First-principles data

At the r²SCAN+rVV10 with independent particles and HSE06's gap, where absorption reaches 1 per μm level, SnTe in Cmc21 (remark: by direct transitions alone, 0.52 eV above the indirect gap) shows a photon energy at which the absorption coefficient reaches 1 μm⁻¹ of 1.06 eV.
According to r²SCAN+rVV10 with independent particles and r²SCAN+rVV10's gap, where absorption reaches 1 per μm, RaGe2Br6 in R32 has a photon energy at which the absorption coefficient reaches 1 μm⁻¹ of 1.07 eV.
At the r²SCAN with independent particles and HSE06's gap, where absorption reaches 1 per μm level, Ba3MgTe2F4 in I-4m2, No. 119 (remark: 0.74 eV above the gap) shows a photon energy at which the absorption coefficient reaches 1 μm⁻¹ of 3.96 eV.
According to r²SCAN+rVV10 with independent particles and HSE06's gap, where absorption reaches 1 per μm, Sr2CuSbI2 in R3m, No. 160 (remark: by direct transitions alone, 0.58 eV above the indirect gap) has a photon energy at which the absorption coefficient reaches 1 μm⁻¹ of 2.04 eV.
At the an independent-particle absorption spectrum (r²SCAN, shifted to HSE06's gap) level, Rb2K2BeAs2 in R-3m, No. 166 (remark: by direct transitions alone, 0.85 eV above the indirect gap) shows a photon energy at which the absorption coefficient reaches 1 μm⁻¹ of 2.35 eV.
At the an independent-particle absorption spectrum (r²SCAN+rVV10, shifted to HSE06's gap) level, LiAgMgI4 in I-4, No. 82 shows a photon energy at which the absorption coefficient reaches 1 μm⁻¹ of 4.14 eV, a high-frequency dielectric constant ε_∞ in the independent-particle approximation of 3.81, an Abbe number (ν_d) of 22.5, a difference in optical absorption threshold between polarizations of 0.08 eV and a computed optical absorption edge minus bandgap of 0.04 eV.
At the r²SCAN+rVV10 with independent particles and HSE06's gap, where absorption reaches 1 per μm level, Cs3Sb2Br9 in P-3m1 shows a photon energy at which the absorption coefficient reaches 1 μm⁻¹ of 2.42 eV.